Calculated properties

compound, system, method, remark, transition level above valence band of amorphous InGaZnO4 (+2/+1) [eV]
"interstitial Zn near a-SiO₂ on a-InGaZnO₄, model 2", "0.7 Å inside a-SiO₂ from interface 1, O coordination number 4 (q = +2) and 4 (q = 0)", TASK, one site in one model; one charge is only metastable; includes a wider rearrangement of the stack; the same calculation in HSE06 missed its lab check, 2.53